Calculated properties

Within r2SCAN+rVV10 on rescaled r2SCAN geometries, O trapped at a vacancy in Ir (space group Fm-3m) (vacancies in equilibrium, under 1 bar of O2, if no compound forms) (remark: not checked against measurements) is found to have a base-10 logarithm of the solid solubility of oxygen at 100 °C in atoms per matrix atom of -29.8, a base-10 logarithm of the solid solubility of oxygen at 400 °C in atoms per matrix atom of -18.3 and a base-10 logarithm of the solid solubility of oxygen at 800 °C in atoms per matrix atom of -12.9.